DFT results

Formula & Symmetry & System & Functional & Result \\
\hline
C2 Si1 V1 & P6$_{3}$mc & lattice parameters set to TaSiC$_{2}$ values & r2SCAN & D(E) averaged from about 0.2 eV below to about 0.2 eV above E$_{F}$ 0.543 states/eV per atom \\
TiNbCN & P4/mmm & on the lattice of HfNbCN & PBEsol & D(E) averaged from about 0.2 eV below to about 0.2 eV above E$_{F}$ 0.424 states/eV per atom; mean Fermi velocity ⟨v$_{F}$⟩ 6.638 10⁵ m/s \\
C1 Ge1 Sn2 & P$\bar{4}$m2 & - & PBEsol+SOC & D(E) averaged from about 0.2 eV below to about 0.2 eV above E$_{F}$ 0.104 states/eV per atom \\
Ge3 Ni3 Pd1 Si1 & Pm & uniaxial strain ∥ [100]: +3.6% & SCAN & D(E) averaged from about 0.2 eV below to about 0.2 eV above E$_{F}$ 0.304 states/eV per atom \\
Mo1 W7 & P$\bar{4}$m2 & uniaxial strain ∥ [110]: -3% & PBEsol & D(E) averaged from about 0.2 eV below to about 0.2 eV above E$_{F}$ 0.346 states/eV per atom; E$_{strain}$ 14.70 meV/atom; uniaxial stress σ (positive in tension) -9.924 GPa \\
Pd1 Pt1 Te2 & R3m & - & r²SCAN+rVV10 & D(E) averaged from about 0.2 eV below to about 0.2 eV above E$_{F}$ 0.463 states/eV per atom; mean Fermi velocity ⟨v$_{F}$⟩ 8.011 10⁵ m/s \\
CaPd5 & P6/mmm & on the lattice of CaCu5 & PBE & D(E) averaged from about 0.2 eV below to about 0.2 eV above E$_{F}$ 0.660 states/eV per atom \\
Ge1 Pb1 & F$\bar{4}$3m & - & rSCAN & D(E) averaged from about 0.2 eV below to about 0.2 eV above E$_{F}$ 0.142 states/eV per atom \\
Au3 In4 Sn2 & P$\bar{3}$m1 & - & r²SCAN+SOC & D(E) averaged from about 0.2 eV below to about 0.2 eV above E$_{F}$ 0.313 states/eV per atom \\
C1 La3 Pb1 & Pm$\bar{3}$m & - & WC & D(E) averaged from about 0.2 eV below to about 0.2 eV above E$_{F}$ 0.535 states/eV per atom \\
tetratantalum hafnium pentacarbide (HfTa$_{4}$C$_{5}$) & Immm & - & PBEsol & D(E) averaged from about 0.2 eV below to about 0.2 eV above E$_{F}$ 0.266 states/eV per atom \\
CoPdGe2 & Pmn21 & +3% uniaxial strain along [100] & PBE & D(E) averaged from about 0.2 eV below to about 0.2 eV above E$_{F}$ 0.335 states/eV per atom \\